Computed values

* GeTiO3 [Pm-3m]: DFT-PBEsol (remark: doubtful) electron band mass 0.27 mₑ